First-principles data

When SiH4 on fluorinated wurtzite ZnO(10-10) with 11.9 F/nm² (coverage 0.75 per nm², intact) is calculated with HSE06-D3//r2SCAN+rVV10 (remark: not checked against measurements; the surface is metastable, as it has a lower form), the E_slab+ads − E_slab − E_ads,free is -0.34 eV.

We ran r2SCAN+rVV10//rev-vdW-DF2 on Ru(acac)3 adsorbed on Ru(0001) precovered with 0.6 acac per nm² (1.59 nm² cell, acac: acetylacetonate) (remark: the same calculation in rev-vdW-DF2 missed its lab check on clean surfaces) and found that its chemisorption or physisorption energy (negative if bound) is -3.70 eV and its coverage-induced change in adsorption energy from the clean surface (positive if weaker) is 0.10 eV.

When Zr(OiPr)4 adsorbed on α-cristobalite SiO2(101) with 4.9 single silanols per nm² (coverage 0.61 per nm², intact) is calculated with rev-vdW-DF2//r2SCAN+rVV10 (remark: the same calculation in r2SCAN+rVV10 missed its lab check; counts from the monomer, though the vapour can be largely dimers; at best metastable, as a reacted form is lower in r2SCAN+rVV10), the E_slab+ads − E_slab − E_ads,free is -1.41 eV.

We ran RPBE//rev-vdW-DF2 on SiClF3 adsorbed on the (110) facet of Mo3Si with Si as the terminating layer (remark: the same calculation in rev-vdW-DF2 missed its lab check) and found that its chemisorption or physisorption energy (negative if bound) is 0.14 eV and its ΔEf [HF(g)/SiH4(g)/HCl(g)/H2(g) reference] is -4.02 eV.

When NiCp2 adsorbed on β-Si3N4(0001) with 6.0 NH2 and 6.0 NH per nm² (coverage 0.67 per nm², intact) is calculated with HSE06-D3//r2SCAN+rVV10 (remark: not checked against measurements), the E_slab+ads − E_slab − E_ads,free is -0.56 eV.

When Mg(EtCp)2 adsorbed on hydroxylated α-Al2O3(0001), with 15.3 bridging OH per nm² (coverage 0.73 per nm², intact) is calculated with HSE06-D3//r2SCAN+rVV10 (remark: not checked against measurements; partly dissociated, with a bond stretched by over 18%), the E_slab+ads − E_slab − E_ads,free is -1.55 eV.

When MoF6 on the TiN(111) surface with a full monolayer of O substituting for the next N layer (coverage 1.08 per nm², intact) is calculated with RPA@PBEsol//r2SCAN+rVV10 (remark: not checked against measurements; an idealized termination; a bond of the surface opens), the E_slab+ads − E_slab − E_ads,free is -1.51 eV.

We ran optB88-vdW//rev-vdW-DF2 on the CH2CH2CH2CHCH ring adsorbed on Mo(111) (remark: the same calculation in rev-vdW-DF2 missed its lab check) and found that its chemisorption or physisorption energy (negative if bound) is -1.64 eV and its ΔEf [CH4(g)/H2(g) reference] is 3.16 eV.

We ran RPA@PBEsol//r2SCAN+rVV10 on pyridine adsorbed on Si(100)-(2×1), with one OH and one H on each dimer, and every OH on the same side of the row (coverage 0.85 per nm², intact) (remark: not checked against measurements) and found that its E_slab+ads − E_slab − E_ads,free is -0.59 eV.

We ran r2SCAN+rVV10 in VASP on H2 adsorbed on bare cubic TaN(100), distorted (coverage 0.65 per nm², intact) (remark: this method missed its lab check; the thin slab distorts; the surface is metastable, as it has a lower form) and found that its E_slab+ads − E_slab − E_ads,free is -0.17 eV.

When butanal adsorbed on bare Co(0001) (coverage 1.19 per nm², intact) is calculated with rev-vdW-DF2 (remark: the same calculation in r2SCAN+rVV10 missed its lab check), the E_slab+ads − E_slab − E_ads,free is -1.06 eV.

When AlMe2Cl adsorbed on 4H-SiC(000-1), with one H on each top C atom (coverage 1.02 per nm², intact) is calculated with RPA+rSE@PBEsol//r2SCAN+rVV10 (remark: not checked against measurements; counts from the monomer, though the vapour can be largely dimers), the E_slab+ads − E_slab − E_ads,free is -0.41 eV.

We ran r2SCAN+rVV10 on AlMeCl2 adsorbed on fluorinated monoclinic HfO2(-111), with 18.3 F per nm² (coverage 0.76 per nm², intact) (remark: not checked against measurements; counts from the monomer, though the vapour can be largely dimers; the surface is metastable, as it has a lower form; a bond of the surface opens) and found that its E_slab+ads − E_slab − E_ads,free is -1.53 eV.

We ran RPA@PBEsol//r2SCAN+rVV10 on atomic N adsorbed on bare C54-TiSi2(001) (coverage 0.64 per nm²) (remark: not checked against measurements; the thin slab distorts; the surface is metastable, as it has a lower form) and found that its E_slab+ads − E_slab − E_ads,free is -6.38 eV.

We ran r2SCAN+rVV10 on EtOH adsorbed on bare NiSi(010), in the setting Pnma, whose b is the shortest axis (coverage 0.89 per nm², intact) (remark: not checked against measurements; the thin slab distorts; the surface is metastable, as it has a lower form) and found that its E_slab+ads − E_slab − E_ads,free is -1.20 eV.

We ran RPBE//rev-vdW-DF2 on HCHO/W(110) (remark: the same calculation in rev-vdW-DF2 missed its lab check) and found that its chemisorption or physisorption energy (negative if bound) is -1.67 eV and its E_form (ref. CH4(g), H2O(g), H2(g)) is 0.70 eV.

When hexafluoroacetylacetone (enol) adsorbed on bare Cu(111) (coverage 1.14 per nm², intact) is calculated with r2SCAN+rVV10 (remark: this method missed its lab check), the E_slab+ads − E_slab − E_ads,free is -0.81 eV.

We ran ωB97M-V//r2SCAN+rVV10 on BH3 adsorbed at the bare (101) facet of anatase-phase TiO2 (coverage 0.86 per nm², intact) (remark: not checked against measurements; counts from the monomer, though the vapour can be largely dimers) and found that its E_slab+ads − E_slab − E_ads,free is -1.42 eV.

When TiCl4 on GaN(10-10) capped by one F per surface Ga and one H per surface N (coverage 1.01 per nm², intact) is calculated with rev-vdW-DF2//r2SCAN+rVV10 (remark: not checked against measurements; at best metastable, as a reacted form is lower in r2SCAN+rVV10), the E_slab+ads − E_slab − E_ads,free is -0.79 eV.

When the TaCl5 adsorption complex on Si0.5Ge0.5(100)-(2x1) at an chlorine coverage of one atom per dimer atom (coverage 0.82 per nm², intact) is calculated with RPBE-D3//r2SCAN+rVV10 (remark: not checked against measurements; one random arrangement of the alloy), the E_slab+ads − E_slab − E_ads,free is -0.25 eV.

We ran rev-vdW-DF2//r2SCAN+rVV10 on SiMe3(NHSiMe3) adsorbed on bare InP(110) (coverage 0.68 per nm², intact) (remark: the same calculation in r2SCAN+rVV10 missed its lab check) and found that its E_slab+ads − E_slab − E_ads,free is -0.80 eV.

We ran HSE06-D3//r2SCAN+rVV10 on HfI4 adsorbed on bare Ge(100), with buckled dimers (p(2×2)) (coverage 0.78 per nm², intact) (remark: the same calculation in r2SCAN+rVV10 missed its lab check) and found that its E_slab+ads − E_slab − E_ads,free is -2.41 eV.

When MoO2Br2 adsorbed on Mo/N-terminated β-Mo2N(001) is calculated with r2SCAN+rVV10//rev-vdW-DF2 (remark: the same calculation in rev-vdW-DF2 missed its lab check), the chemisorption or physisorption energy (negative if bound) is -6.13 eV and the formation energy ΔEf with respect to solid molybdenum and gaseous HBr, H2O and H2 is -6.59 eV.

We ran r2SCAN+rVV10 on MeOH adsorbed on bare monoclinic ZrO2(-111) (coverage 0.75 per nm², intact) and found that its E_slab+ads − E_slab − E_ads,free is -1.44 eV.